r2SCAN+U gives NiGa2O4 (nickel gallate) in Imma an electron effective mass along a of 0.27 m_e, an electron effective mass along [001] of 0.28 m_e and an electron effective mass along the b axis of 0.31 m_e.
r2SCAN predicts that Y2TeO6 in P212121 has a hole eff. mass (c direction) of 19 m_e, a hole effective mass along b of 19 m_e and an a-axis hole effective mass of 20 m_e.
r2SCAN predicts that Ni4MgY in F-43m (remark: metallic, and in good metals electrons carry most of the heat) has a ratio of bulk modulus to shear modulus of 2.13, a longitudinal sound velocity of 5.62 km/s, a speed of sound (transverse waves) of 3.02 km/s, a mean sound velocity vm of 3.37 km/s, a characteristic Debye temperature Θ of 417 K and a minimum phonon thermal conductivity of 1.1 W m-1 K-1.
r2SCAN gives Ga3RhTa2 in P63/mmc a density of states at the Fermi level with spin-orbit coupling of 0.50 per eV per atom.
r2SCAN gives CuHf2C in Cmcm a Hf 5d PDOS per atom integrated over occupied states of 3.0, a normalized first moment of the occupied Hf 5d projected density of states about EF of -2.80 eV, a Cu 3d PDOS per atom integrated over occupied states of 9.7, a normalized first moment of the occupied Cu 3d projected density of states about EF of -3.28 eV, a C 2p PDOS per atom integrated over occupied states of 3.3 and a normalized first moment of the occupied C 2p projected density of states about EF of -3.50 eV.
HSE06 gives InFeCsH6 in P312 a calculated minimum direct band gap of 3.18 eV and a calculated band gap with SOC of 2.96 eV.
r2SCAN predicts that Zn2TaTi in P4/mmm has a bulk elastic modulus of 142 GPa.
r2SCAN predicts that Pd3Sr2Ge2 in C2/m has a modulus of rigidity (G) of 27.0 GPa, an E-modulus of 71.2 GPa, a Poisson's coefficient ν of 0.32, a calculated density of 6.93 g/cm^3, a bulk modulus of 64.5 GPa and an A^U of 1.0.
r2SCAN predicts that Sc5Se5S2 in C2/m has a Sc 3d PDOS at EF (states/eV/Sc atom) of 0.43, a Se 4p PDOS at EF (states/eV/Se atom) of 0.029 and a S 3p PDOS at EF (states/eV/S atom) of 0.020.
r2SCAN gives ZnRhCaSi2 in I-4m2 a reflectance at 450 nm of 40 %, a reflectance at 550 nm of 37 %, a reflectance at 633 nm of 45 % and a reflectance at 650 nm of 49 %.
r2SCAN+U gives Ce2SrRb3O6 in C2/m a mean atoms-in-molecules (AIM) basin volume for Rb of 24.6 Å3, a mean atoms-in-molecules (AIM) basin volume for Sr of 17.2 Å3, a mean atoms-in-molecules (AIM) basin volume for Ce of 17.3 Å3 and a mean atoms-in-molecules (AIM) basin volume for O of 16.7 Å3.
r2SCAN+rVV10 predicts that NiPt3Te8 in C2/m has a worst-axis ρ0λ of 27.5 ×10⁻¹⁶ Ω m² and a spin polarisation of the current of 13 %.